Task: estimate the LAK on r2SCAN geometries result for a Zn atom (bonded to 4 O at 1.97 to 2.00 Å) in amorphous In-Zn oxide (In:Zn = 1:3) (defect-free, quenched sample 6) (remark: such values missed their lab check; a learned potential made the glass).
Answer: ⁶⁷Zn NQCC (C_Q) 14.9 MHz

Q: What does r2SCAN with semicore states give for a Zn atom (bonded to 4 O at 1.85 to 2.08 Å) in amorphous ternary oxide containing gallium and zinc in a mole ratio of 1 to 2 (defect-free, quenched sample 7) (remark: such values missed their lab check; a learned potential made the glass)?
A: The ⁶⁷Zn NQCC (C_Q) is 30.3 MHz.

Q: What does LAK on r2SCAN geometries give for a Zn atom (bonded to 4 O at 1.91 to 2.04 Å) (the higher in coupling of 2 such) in amorphous ternary oxide containing indium and zinc in a mole ratio of 1 to 5 (defect-free, quenched sample 3) (remark: such values missed their lab check; a learned potential made the glass)?
A: The ⁶⁷Zn NQCC (C_Q) is 23.9 MHz.

Task: estimate the LAK on r2SCAN geometries result for a Zn atom (bonded to 4 O; 3.75 Å from the defect) at interstitial H (charge -1; as H on metal; nearest metals In at 1.8 Å, In at 2.7 Å, Zn at 2.9 Å, In at 2.9 Å and Zn at 3.5 Å) in amorphous ternary oxide containing indium and zinc in a mole ratio of 1 to 1 (remark: such values missed their lab check; a learned potential made the glass; the structure isn't a minimum in HSE06; usually not the lowest form at this charge).
Answer: ⁶⁷Zn NQCC (C_Q) 24.3 MHz

Task: estimate the r2SCAN with semicore states result for a Zn atom (bonded to 4 O at 1.93 to 2.04 Å) (the lower in coupling of 2 such) in amorphous In-Ga-Zn oxide (In:Ga:Zn = 1:2:1) (defect-free, quenched sample 5) (remark: such values missed their lab check; a learned potential made the glass).
Answer: ⁶⁷Zn NQCC (C_Q) 13.2 MHz

Q: What does LAK on r2SCAN geometries give for a Zn atom (bonded to 4 O at 1.94 to 2.00 Å) in amorphous mixed oxide of indium, gallium and zinc in the atomic proportions 1:3:2 (defect-free, quenched sample 8) (remark: such values missed their lab check; a learned potential made the glass; the sign means little, as η is near 1)?
A: The ⁶⁷Zn NQCC (C_Q) is 7.1 MHz.

Task: estimate the LAK on r2SCAN geometries result for a Zn atom (bonded to 5 O; 3.63 Å from the defect) at an O vacancy holding one H (charge -1; as H on metal; the missing O was bonded to 1 In and 3 Zn; nearest metals Zn at 2.0 Å, Zn at 2.2 Å, In at 2.2 Å, Zn at 2.4 Å and Zn at 3.2 Å) in amorphous mixed oxide of indium, gallium and zinc in the atomic proportions 2:1:3 (remark: such values missed their lab check; a learned potential made the glass; it may ionize in a larger cell; metals trap two of the electrons, and in HSE06 such forms are almost never as stable as charge +1).
Answer: ⁶⁷Zn NQCC (C_Q) -33.6 MHz

Task: estimate the HSE06 on r2SCAN geometries result for a Zn atom (bonded to 4 O; 2.88 Å from the defect) at an O vacancy holding one H (charge +1; as H on metal; the missing O was bonded to 3 Ga; nearest metals Ga at 1.9 Å, Ga at 2.4 Å, Ga at 2.8 Å, Zn at 2.9 Å and Zn at 3.4 Å) in amorphous ternary oxide containing gallium and zinc in a mole ratio of 1 to 1 (remark: such values missed their lab check; a learned potential made the glass).
Answer: ⁶⁷Zn NQCC (C_Q) 13.5 MHz

Q: What does r2SCAN with semicore states give for a Zn atom (bonded to 4 O at 1.92 to 2.07 Å) (the higher in coupling of 2 such) in amorphous ternary oxide containing indium and zinc in a mole ratio of 1 to 2 (defect-free, quenched sample 4) (remark: such values missed their lab check; a learned potential made the glass; the sign means little, as η is near 1)?
A: The ⁶⁷Zn NQCC (C_Q) is 22.9 MHz.

Q: What does r2SCAN with semicore states give for a Zn atom (bonded to 4 O at 1.90 to 2.05 Å) (the lower in coupling of 2 such) in amorphous In-Ga-Zn oxide (In:Ga:Zn = 1:1:2) (defect-free, quenched sample 7) (remark: such values missed their lab check; a learned potential made the glass)?
A: The ⁶⁷Zn NQCC (C_Q) is -22.2 MHz.

Q: What does LAK on r2SCAN geometries give for a Zn atom (bonded to 4 O; 1.76 Å from the defect) at an O vacancy (charge +2; the missing O was bonded to 2 Ga and 1 Zn; nearest metals Zn at 1.8 Å, Ga at 2.1 Å, Ga at 2.6 Å, Zn at 3.0 Å and Ga at 3.3 Å) in amorphous ternary oxide containing gallium and zinc in a mole ratio of 2 to 1 (remark: such values missed their lab check; a learned potential made the glass; the sign means little, as η is near 1)?
A: The ⁶⁷Zn NQCC (C_Q) is 12.2 MHz.

Q: What does r2SCAN with semicore states give for a Zn atom (bonded to 5 O at 1.93 to 2.41 Å) in amorphous mixed oxide of indium, gallium and zinc in the atomic proportions 1:3:6 (defect-free, quenched sample 6) (remark: such values missed their lab check; a learned potential made the glass)?
A: The ⁶⁷Zn NQCC (C_Q) is 18.7 MHz.

Task: estimate the r2SCAN with semicore states result for a Zn atom (bonded to 4 O at 1.93 to 2.15 Å) in amorphous ternary oxide containing gallium and zinc in a mole ratio of 1 to 5 (defect-free, quenched sample 4) (remark: such values missed their lab check; a learned potential made the glass).
Answer: ⁶⁷Zn NQCC (C_Q) -20.8 MHz

Task: estimate the HSE06 on r2SCAN geometries result for a Zn atom (bonded to 4 O; 2.74 Å from the defect) at interstitial H (charge -1; as a hydroxyl; nearest metals Zn at 2.3 Å, Zn at 2.4 Å, In at 2.5 Å, Zn at 2.7 Å and Ga at 2.8 Å) in amorphous In-Ga-Zn oxide (In:Ga:Zn = 5:1:3) (remark: such values missed their lab check; a learned potential made the glass; the structure isn't a minimum in HSE06; it may ionize in a larger cell; metals trap two of the electrons, and in HSE06 such forms are almost never as stable as charge +1; includes a lasting rearrangement of the glass).
Answer: ⁶⁷Zn NQCC (C_Q) -22.9 MHz

Task: estimate the DFT (r2SCAN) result for a Zn atom (bonded to 4 O; 3.61 Å from the defect) at an O vacancy holding one H (charge -1; as H on metal; the missing O was bonded to 2 Ga and 2 Zn; nearest metals Zn at 1.3 Å, Ga at 1.9 Å, Ga at 2.4 Å, Zn at 2.5 Å and Zn at 2.9 Å) in amorphous In-Ga-Zn oxide (In:Ga:Zn = 1:1:4) (remark: such values missed their lab check; a learned potential made the glass; metals trap two of the electrons, and in HSE06 such forms are almost never as stable as charge +1).
Answer: ⁶⁷Zn NQCC (C_Q) 12.8 MHz and asymmetry ηQ of the quadrupole coupling tensor 0.57

Task: estimate the LAK on r2SCAN geometries result for a Zn atom (bonded to 4 O; 3.09 Å from the defect) at an O vacancy (charge 0; the missing O was bonded to 3 In; nearest metals In at 1.9 Å, In at 2.0 Å, In at 2.5 Å, Zn at 3.0 Å and Zn at 3.1 Å) in amorphous In-Zn oxide (In:Zn = 2:1) (remark: such values missed their lab check; a learned potential made the glass).
Answer: ⁶⁷Zn NQCC (C_Q) 27.0 MHz